DFT (r2SCAN) gives InBi intermetallic (P4/nmm, No. 129) (remark: doubtful: it relaxed to a cell whose proportions differ from the given one's by over 8%) a wavenumber of the lowest-lying optical phonon at the Brillouin zone centre (negative if imaginary) of 37.82 cm⁻¹.